crystal  space group  system  functional  remark  result  expt.
L12 MnNi$_3$  Pm$\bar{3}$m  biaxially strained by +0.8% in the (001) plane  TM  -  magnetic moment per atom 1.29 Bohr magnetons per atom  unstrained MnNi3 (Cu3Au type (L1_2), Pm-3m): saturation moment per atom = 1.02 μB
intermetallic AuPt  Pmmn  -  DFT-PBEsol  -  total EPC strength λ 0.298; electronic MFP λ$_e$ (T = 300 K) 12.29 nm  -
In$_2$BiSbSe$_4$  P2/m  -  PET-OMAD-S (machine-learned potential)  -  arithmetic mean of the Voigt and Reuss shear moduli 15.01 GPa; Hill Young's modulus E$_H$ 40.56 GPa; Poisson's ratio (Voigt–Reuss–Hill average) 0.351; polycrystalline longitudinal sound velocity 3.107 km/s; transverse wave speed c$_T$ in a polycrystalline solid 1.488 km/s; Debye temperature from elastic constants 166.4 K  -
NdNiSi3  I4mm  -  SevenNet-0 (machine-learned potential)  -  arithmetic mean of the Voigt and Reuss shear moduli 31.69 GPa; Hill Young's modulus E$_H$ 86.78 GPa; C$_{11}$ 151.4 GPa; C$_{12}$ 89.96 GPa; C$_{13}$ 89.09 GPa; C$_{33}$ 156.2 GPa  -
ordered Ba$_{0.75}$Sr$_{0.25}$O$_2$  Immm  -  DFT-r2SCAN  -  average electron effective mass 0.60 m_e  -
Hf$_2$S$_4$BrCl$_3$  P1  -  DFT-r2SCAN  doubtful: it includes the strain energy of another functional's geometry  formation enthalpy -1.55 eV per atom  -
1T-SiTe$_2$  -  -  DFT-HSE06  doubtful  density of states within about 0.2 eV of the Fermi energy 0.311 states/eV per atom  -
Y$_4$AsP$_2$Te  Cmmm  -  MACE-MPA-0 (machine-learned potential)  without LO-TO splitting  ω$_{max}$(Γ) 254 cm^-1  -
ordered MgS$_{0.2}$Te$_{0.8}$  I$\bar{4}$m2  -  DFT-r2SCAN  -  lowest optical phonon frequency at Γ (imaginary shown as negative) 42.34 cm^-1; lattice thermal conductivity at room temperature, averaged over x, y and z 8.770 W/m·K; κ$_L$ perpendicular to c at room temperature 10.09 W/m·K; mean κ$_{lat}$ of the monoisotopic crystal at room temperature 9.162 W/m·K  -
BeCdSeTe  Pmm2  [001] axis strained uniaxially by +1.5%  DFT-r2SCAN  -  volume per atom 25.6 Å3/atom  -
Pb$_2$SnSSe$_2$  P$\bar{3}$m1  -  DFT-PBEsol  -  bulk elastic modulus 57 GPa  -
SrTlClBr$_2$  P2$_1$/m  -  DFT-PBEsol  -  transverse wave speed c$_T$ in a polycrystalline solid 1.176 km/s; Debye temperature from elastic constants 121.8 K  -
Mg$_2$AsH  R$\bar{3}$m  -  vdW-DF  -  C$_{33}$ 79.89 GPa; C$_{44}$ 13.80 GPa; Poisson's ratio (Voigt–Reuss–Hill average) 0.268; polycrystalline longitudinal sound velocity 5.619 km/s; transverse wave speed c$_T$ in a polycrystalline solid 3.164 km/s; Debye temperature from elastic constants 367.4 K  -
Sc4ZrTi3In4  C2/m  -  PET-OMat-S (machine-learned potential)  -  bulk elastic modulus 79 GPa  -
intermetallic Ag$_2$CoAl$_3$  P4/mmm  -  DFT-PBEsol  without LO-TO splitting  ω$_{max}$(Γ) 362 cm^-1  -
ordered Si$_{0.4}$Ge$_{0.6}$  Imma  -  DFT-r2SCAN  -  lowest optical phonon frequency at Γ (imaginary shown as negative) 71.41 cm^-1; lattice thermal conductivity at room temperature, averaged over x, y and z 52.42 W/m·K; mean κ$_{lat}$ of the monoisotopic crystal at room temperature 62.84 W/m·K  -
intermetallic Mg$_2$RuGa  P6$_3$/mmc  -  rSCAN  -  calculated band gap 0.00 eV  -
GaAl$_2$N$_3$ (gallium aluminum nitride)  P3m1  biaxially strained by +1% in the (0001) plane  DFT-PBEsol  -  lowest optical phonon frequency at Γ (imaginary shown as negative) 146.6 cm^-1; lattice thermal conductivity at room temperature, averaged over x, y and z 117.1 W/m·K; κ$_L$ perpendicular to c at room temperature 140.5 W/m·K; κ$_{ph}$ ∥ c at room temperature 70.21 W/m·K; mean κ$_{lat}$ of the monoisotopic crystal at room temperature 123.2 W/m·K  -
Ga$_2$AlPSb$_2$  P3m1  in the Ga$_2$AlPAs$_2$ lattice  DFT-PBEsol  -  density of states within about 0.2 eV of the Fermi energy 0.066 states/eV per atom  -
CsBa$_2$TaO$_5$ (cesium barium tantalum oxide)  Immm  in the RbBa$_2$TaO$_5$ lattice  DFT (LDA)  -  calculated lowest direct band-gap energy E$_{dir}$ 3.123 eV  -
Cd$_4$HgSSe$_4$  R3m  -  DFT-HSE06  -  calculated lowest direct band-gap energy E$_{dir}$ 0.952 eV  -
ZrMoC$_2$ (zirconium molybdenum carbide)  P6$_3$/mmc  -  DFT-HSE06  -  density of states within about 0.2 eV of the Fermi energy 0.023 states/eV per atom  -
intermetallic Pd$_2$AuIn$_3$  P$\bar{3}$m1  -  DFT (LDA)  -  formation enthalpy -0.39 eV per atom  -
CdPSeTe2  C2/m  -  rVV10  doubtful  average electron effective mass 0.30 m_e  -
Sc$_2$S$_3$ (scandium sulfide)  C2/c  -  DFT-r2SCAN  -  lowest optical phonon frequency at Γ (imaginary shown as negative) 116.6 cm^-1; lattice thermal conductivity at room temperature, averaged over x, y and z 5.244 W/m·K; mean κ$_{lat}$ of the monoisotopic crystal at room temperature 5.260 W/m·K  -
ScGaAlN$_3$ (scandium gallium aluminum nitride)  I4mm  -  PBE0  -  calculated lowest direct band-gap energy E$_{dir}$ 2.748 eV  -
L12 Ni$_3$Ge  -  -  rVV10  -  calculated band gap 0.00 eV  -
Cs2SCl4Br2  I4/mmm  -  PET-OMat-S+D3(BJ) (machine-learned potential)  -  formation enthalpy -1.31 eV per atom  -
Sc$_2$InN (scandium indium nitride)  R$\bar{3}$m  -  TM  -  density of states within about 0.2 eV of the Fermi energy 0.507 states/eV per atom; average electron speed at the Fermi level 4.644 10⁵ m/s  -
ordered In$_{0.2}$Ga$_{0.8}$P  I$\bar{4}$m2  -  vdW-DF-cx  -  formation enthalpy -0.34 eV per atom  -
ZnMg$_3$S$_3$Se  R3m  biaxially strained by +1% in the (11$\bar{2}$0) plane  DFT-PBEsol  -  volume per atom 22.8 Å3/atom  -
Al4N3P  P3m1  at 6 GPa  DFT-HSE06  without LO-TO splitting  ω$_{max}$(Γ) 821 cm^-1  -